formula & theory & remark & result \\
\hline
CaZrO3/LaAl0.75Sc0.25O3 on PbTiO3(001) & a dielectric-dependent hybrid with spin–orbit coupling & - & valence band step from the second layer to the first layer -0.360 eV; calculated band gap of the first layer 6.221 eV; calculated band gap of the second layer 6.045 eV \\
SrO-terminated SrTiO3 (001) covered by V (110) & r²SCAN+rVV10 & this method failed a lab check: a work of adhesion's change between two substrates & ideal work of separation (W_sep) 1.53 J/m2; effective work of adhesion min(W_sep, 2γ_metal) 1.53 J/m2; wetting angle θ 118 ° \\